First-principles data

RPBE gives intermetallic CoAl [Pm-3m] (in biaxial tension in (100), equal strains in the plane, free along its normal) an average in-plane true stress at 0.8% biaxial strain of 2.31 GPa, an average in-plane true stress at 2% biaxial strain of 5.75 GPa and an average in-plane true stress at 4% biaxial strain of 10.9 GPa.